## In$_{5}$P$_{2}$AsSb$_{2}$ in Cm, neutral indium-site vacancy (V$_\text{In}$) (next to 1 P and 3 Sb), 30-atom supercell, referenced to the pure elements
DFT-r2SCAN results
remark: doubtful
formation energy: 2.4 eV

## C54 titanium digermanide, neutral oxygen interstitial defect (O$_\text{i}$), 36-site supercell, μ_Ge at the Ge-rich limit
r²SCAN+D3(BJ)-ATM results
remark: doubtful: it includes the strain energy of another functional's geometry
formation energy: -0.9 eV

## potassium triselenide in Cc, neutral selenium-site vacancy (V$_\text{Se}$) (7-fold site), 30-site supercell, μ_K at the K-rich limit
DFT-r2SCAN results
formation energy: -0.7 eV

## LaScAl$_{2}$O$_{6}$ in Imm2, neutral scandium-on-lanthanum antisite (Sc$_\text{La}$), 40-atom supercell, referenced to the pure elements
PET-OMat-S (machine-learned potential) results
formation energy: 0.8 eV